Computed values

We ran HSE06 on SnSi3 (space group R-3m) (+3% biaxial strain parallel to (0001)) and found that its calculated band gap is 0.55 eV.